Computed values

crystal & space group & system & functional & γ_surf [J m-2] \\
\hline
trigonal Sc3N (scandium nitride) & P-3m1 & (0001) slab & r2SCAN & 1.3 \\